First-principles data

At the r²SCAN+rVV10 level, the band of the O-H stretch of weakly hydrogen-bonded OH bonded to Si (the lower in wavenumber of 2 such; one mode per cell) at the reacting site before the step O-H* + BCl3 → O-BCl2* + HCl on α-cristobalite SiO2(101) with a single-silanol density of 4.9 nm⁻² (1.6 nm² cell) (remark: not checked against measurements) shows an infrared intensity per cell for polarization perpendicular to the surface of 18 km/mol.